gaseous CoOF2⁻ (quintet, anion of: difluorooxocobalt) was studied in ωB97X-D3(BJ), where its distance between Co and O equals 1.652 Å, its r(Co-F) (center to ligand) equals 1.841 Å, its F–Co–F angle equals 112 ° and its bond angle ∠(F–Co–O) equals 124 °.

Within r²SCAN-D4//ωB97X-D3(BJ), gaseous SbH2Me (name: dihydrido(methyl)antimony) (remark: not checked against measurements) is found to have a first vertical ionization energy of 9.16 eV and an adiabatic ionization potential of 8.66 eV.

Within r²SCAN with HSE06 band edges, a Cu substitutional on Si in quartz (SiO2) (P3_221, trigonal) (growth conditions chosen to minimise the dopant's formation energy, chemical potentials of -0.47 eV (Cu) and -6.86 eV (Si) referenced to the elements) (remark: an unsure finite-size correction; not checked against measurements) is found to have an E_form at the VBM (q = -2) of 11.76 eV and an E_form at the VBM (q = -3) of 19.87 eV.

Within ωB97M(2) with measured sublimation enthalpies, the reaction Ir(MeCp)(chd)(g) → Ir(s) + chd(g) + cyclo[C(CH2)CHCHCHCH](g) + 1/2 H2(g) (chd: 1,3-cyclohexadiene) (remark: the same calculation in ωB97M-V missed its lab check) is found to have a ΔH_rxn(298 K) of 1.98 eV.

Within rev-vdW-DF2//r²SCAN+rVV10, HfCl4 on H-terminated Si0.5Ge0.5(100)-(2×1), with one H per dimer atom (coverage 0.82 × 10¹⁴ cm⁻², molecular state) (remark: not checked against measurements; one random arrangement of the alloy) is found to have an E_slab+ads − E_slab − E_ads,free of -0.45 eV.

Within rev-vdW-DF2, γ-CuBr (F-43m, cubic) (remark: not checked against measurements) is found to have a formation energy per atom (from solid Cu and Br₂ gas) of -0.4 eV/atom.

Within DFT (r2SCAN), an O atom (bonded to 3 In; 2.68 Å from the defect) at an O vacancy (charge +2; the missing O was bonded to 3 In; nearest metals In at 2.5 Å, In at 2.9 Å, In at 3.2 Å, In at 3.6 Å and In at 3.8 Å) in amorphous In2O3 (remark: such values missed their lab check; a learned potential made the glass; includes a lasting rearrangement of the glass) is found to have a ¹⁷O quadrupolar coupling constant C_Q of 3.88 MHz and a η (EFG) of 0.63.

Within G0W0@r²SCAN + r²SCAN relaxation energies, C on Hf's site in HfO2 (Pca21) (remark: a charge may not be stable; the host's gap may be too narrow; not converged with the cell's size; not checked against measurements) is found to have a (2−/3−) CTL above the VBM of 5.34 eV.

Within transition-state theory on optB88-vdW//r²SCAN+rVV10, the reaction Ru(EtCp)2 → C14H17Ru* + H* (by C-H scission, on the surface's metal atoms; Ru(EtCp)2 = bis(ethylcyclopentadienyl)ruthenium) on Ru(0001) + (2×2)-O_hcp at θ = 1/4 (supercell area 1.01 nm², p_gas = 10 Pa) (remark: r2SCAN+rVV10 missed its lab check on sticking probabilities; assumes that the H is carried off; crowded by its periodic images) is found to have a base-10 logarithm of the per-site net rate in s⁻¹ at 150 °C, assuming no competing reactions of 4.2, a base-10 logarithm of the per-site net rate in s⁻¹ at 250 °C, assuming no competing reactions of 4.1, a base-10 logarithm of the per-site net rate in s⁻¹ at 350 °C, assuming no competing reactions of 4.1 and a base-10 logarithm of the per-site net rate in s⁻¹ at 450 °C, assuming no competing reactions of 4.1.

Within hybrid DFT (HSE06), a H–Al defect pair (H_{i}–Al_{Zr}) in ordered Hf0.5Zr0.5O2 (Pc, monoclinic) (ordered alloy, ground-state structure in each charge state) (remark: not checked against measurements) is found to have a lowest eigenvalue of the elastic dipole tensor in charge state 0 (positive for lattice expansion) of -9.9 eV, a P2 (q = 0), elastic dipole tensor eigenvalue with P1 ≤ P2 ≤ P3 (positive for expansion) of -3.2 eV and a largest principal value of the elastic dipole tensor in charge state 0 (positive for lattice expansion) of 7.6 eV.

Within optB86b-vdW, a bilayer of WSSe (S-W-Se from the bottom) in AbA CaC stacking (sites lettered from the bottom, anions in capitals) (remark: not checked against measurements; sensitive to the choice of valence shells) is found to have a ΔE relative to AbA BcB stacking of 6.95 meV per unit cell and a d_int (distance between the layers' facing atomic planes) of 3.159 Å.

Within RPBE//rev-vdW-DF2, the surface reaction of acac ligands with adsorbed H2O to adsorbed Hacac and OH on Ni(111) (Hacac: acetylacetone (enol), acac: acetylacetonate) (remark: not checked against measurements) is found to have a ΔE of reaction with adsorbates at infinite separation of 0.11 eV.

In ad-cluster of 2 atoms on Cu(100) (best structure from the search, no reaction with the substrate) was studied in r²SCAN+rVV10 (remark: this method missed its lab check), where its energy per atom to break the cluster up completely into isolated adatoms on the surface equals 0.02 eV, its energy required to detach a single atom from the cluster onto the bare surface as an isolated adatom equals 0.03 eV and its cluster binding energy per atom with respect to atoms in vacuum (> 0 if bound) equals 3.14 eV.

SnCl2(NH2)⁺ formation from gaseous SnCl3(NH2)⁺ by neutral loss of Cl was studied in ωB97M-V//ωB97X-D3(BJ) (remark: not checked against measurements), where its energy change on dissociation at 0 K equals 1.90 eV.

Within r²SCAN+rVV10, an isolated Zr atom on unsupported graphene with a 21.8° tilt GB made up of five- and seven-membered rings (at the top of the penetration barrier) is found to have a vertical distance from the sheet midplane of 0.75 Å, a q_Bader(Zr) of 2.09 e, a d_min(Zr–C) of 2.08 Å and a deformation energy of the sheet of 11.62 eV.

Al at the grain boundary of a Σ7 (321)[-111] symmetric tilt bicrystal of bcc Mo (dopant on Mo site, 5.38 dopant atoms/nm²) was studied in r²SCAN + Landauer transport (remark: this method missed its lab check on pure metals' clean boundaries; the solute changed the boundary's structure; may not be converged), where its additional specific resistance due to the solute equals 0.521 fΩ m², its AR equals 1.29 fΩ m², its average electron reflection coefficient equals 60.5 % and its ballistic Landauer conductance per unit area equals 0.4701 ×10¹⁵ S/m².

the reaction Rh(Cp)* → Rh* + (Cp)* on Si-terminated MnP-type RhSi(011) (axes b < a < c) was studied in r²SCAN+rVV10//rev-vdW-DF2 (remark: the same calculation in rev-vdW-DF2 missed its lab check; DFT didn't follow the whole path), where its forward activation barrier from the adsorbed reactant equals 1.95 eV.

scission of surface-bound CH3CHCH2N(CH3)CH3 into surface-bound CH3CHCH2 and N(CH3)2 on the Al termination of θ-CuAl2(001) was studied in rev-vdW-DF2, where its C-N bond length in the transition state (breaking bond) equals 2.33 Å, its ν_imag of the transition state (magnitude, slab frozen) equals 197 cm⁻¹, its net charge on the adsorbate at the saddle point (Bader partitioning) equals -0.95 e and its ZPVE correction to the forward barrier height equals -0.14 eV.

sphalerite-type CdTe (RTA, 300 K) was studied in r²SCAN + Boltzmann transport (3- and 4-phonon and isotope scattering), where its ν at 10% cumulative κL equals 0.27 THz, its ν at 50% cumulative κL equals 0.74 THz and its ν at 90% cumulative κL equals 1.7 THz.

Nb2CP MAX phase (geometry optimized at the r²SCAN level) was studied in r²SCAN + Boltzmann transport with a constant relaxation time (remark: this method missed its lab check on Hall coefficients for a constant mean free path), where its ordinary RH (B ∥ a, B → 0, 295 K) equals -3.03 ×10⁻¹⁰ m³/C, its initial slope dρ_H/dB of the ordinary Hall resistivity at 295 K for B ∥ c (negative if electron-like) equals -1.64 ×10⁻¹⁰ m³/C and its orientationally averaged weak-field ordinary Hall coefficient at 295 K equals -2.57 ×10⁻¹⁰ m³/C.

Within transition-state theory on CCSD(T)//PBE0-D3(BJ), the gas-phase reaction Bi(NMe2)3 + NH3 → Bi(NH2)(NMe2)2 + HNMe2 (remark: not checked against measurements; the barrier from the reactants' complex may be much higher) is found to have a log10 of the rate per molecule in s⁻¹ at a co-reactant partial pressure of 100 Pa and 200 °C of -4.2, a log10 of the rate per molecule in s⁻¹ at a co-reactant partial pressure of 100 Pa and 300 °C of -3.0 and a log10 of the rate per molecule in s⁻¹ at a co-reactant partial pressure of 100 Pa and 400 °C of -2.1.

Within PBEsol + Landauer transport, the D023 Al3Zr(114) / 7 atomic planes of Ta-terminated rock-salt TaN(111) / D023 Al3Zr(114) junction (bottom/middle/top, surface cell ratio 1:7:1, ε_max = 3.5%, in-plane rotation of close-packed rows between adjacent crystals 26° (lower interface), 26° (upper interface), leads co-oriented) (remark: the same calculation in r2SCAN missed its lab check on sharp joins of pure metals; an idealized interface) is found to have an AR of 3.49 fΩ m², an average electron reflection coefficient of 58.0 % and a ballistic Landauer conductance per unit area of 0.1659 ×10¹⁵ S/m².

Within B2GP-PLYP-D3(BJ)//ωB97X-D3(BJ), the gas-phase dissociative ionization e⁻ + GaMe3(CO) → GaMe3⁺ + CO + 2 e⁻ (remark: not checked against measurements) is found to have a reaction threshold energy from thermochemistry at 0 K of 8.71 eV.

Within r²SCAN + T-matrix and Boltzmann transport, an interstitial F atom in cubic BAs (charge state +1, free-carrier scattering neglected) (remark: this method missed its lab check on dopants that give free carriers; rough, as an atom is too loosely held to be harmonic; its structure depends on the supercell's size) is found to have a defect density required to reduce the lattice thermal conductivity by 10% at 300 K of 6.6e+17 cm^-3 and a defect density required to reduce the lattice thermal conductivity by 50% at 300 K of 7.3e+18 cm^-3.

Within r²SCAN on HSE06 geometries, a N vacancy in wurtzite AlN (charge 0, spin 1/2, about Cs symmetry, nucleus: Al with 4 N at 1.88 to 1.89 Å, 3.05 Å from the atom with the most spin) is found to have a ²⁷Al CQ of 1.61 MHz and a Voronoi spin population of the atom of 0.009 electrons.

Within PBE0-D3(BJ), gaseous B(hmds)3 (hmds: bis(trimethylsilyl)amido) is found to have a permanent dipole moment of 0.00 D, an ε_HOMO of -6.95 eV, a calculated HOMO-LUMO separation of 6.64 eV, a zero-point vibrational energy of 1835.4 kJ mol⁻¹, a S°_298 of 1031 J/(mol K) and a harmonic wavenumber of the most intense infrared absorption of 1184 cm⁻¹.

Within r²SCAN+rVV10, vacancy-compensated Al-doped Pca2₁ Hf0.5Zr0.5O2, Al on 6.25% of cation sites and vacancies on 1.56% of O sites (uniform switching with polar-spacer interchange, (111) film, ε_biax = +1%, one quasirandom Hf15Zr15Al2O63 cell) (remark: the band's highest image may be no saddle; another path to the same state is lower) is found to have a saddle-point volume per cation site of 34.84 Å^3 and a calculated band gap Eg (at the transition state) of 4.0 eV.

A full inhibitor layer of pentanenitrile (bound by BuCN + H* → C5H10N*) on amorphous Al2O3 with 7.2 OH/nm² (supercell area 1.11 nm², surface density 4.5 molecules per nm²) was studied in r²SCAN+rVV10 (remark: one patch of a glass that a learned potential made; sensitive to the site; the slab has a lower form; this layer may not form), where its vacuum-aligned highest occupied level of the slab equals -5.87 eV and its E_CBM − E_vac of the slab equals -1.90 eV.

A Ga atom (bonded to 4 O; 3.65 Å from the defect) at interstitial H (charge -1; as a hydroxyl; nearest metals Ga at 2.5 Å, Zn at 2.7 Å, In at 3.0 Å, In at 3.2 Å and Zn at 3.6 Å) in amorphous InGaZnO4 was studied in DFT (r2SCAN) (remark: such values missed their lab check; a learned potential made the glass; metals trap two of the electrons, and in HSE06 such forms are almost never as stable as charge +1; includes a lasting rearrangement of the glass), where its C_Q (e²qQ/h) of ⁷¹Ga equals -9.3 MHz and its η (EFG) equals 0.79.

Within HSE06//r²SCAN+rVV10, a rearranged form of bare β-Si3N4(0001) (lateral cell area of 1.50 nm²) is found to have a valence band maximum of the slab's upper half relative to vacuum of -6.97 eV and a CBM of the slab's upper half vs. vacuum of -2.82 eV.

Within DFT (PBEsol), Ga10 La2 Ni1 (I4/mmm, tetragonal) (geometry optimized at the r²SCAN level) is found to have a ballistic-limit conductance per cross-sectional area, current crossing the (001) plane of 0.163 ×10¹⁵ S/m², a ballistic-limit conductance per cross-sectional area, current crossing the (100) plane of 0.320 ×10¹⁵ S/m², a ballistic-limit conductance per cross-sectional area, current crossing the (110) plane of 0.307 ×10¹⁵ S/m², a ballistic-limit conductance per cross-sectional area, current crossing the (101) plane of 0.318 ×10¹⁵ S/m² and a ballistic-limit conductance per cross-sectional area, current crossing the (111) plane of 0.306 ×10¹⁵ S/m².

A Zn substitutional on Ga in beta-Ga2O3 (C2/m, monoclinic) (lowest-energy configuration for each charge state) was studied in DD-r²SCAN (remark: the supercell may bias an open shell's anisotropy; not checked against measurements), where its dE_f/dε for biaxial strain in the (001) plane, tension positive, q = 0 equals -61 meV/% and its strain coefficient of the formation energy for uniaxial stress along [100], tension positive, charge state q = 0 equals -9 meV/%.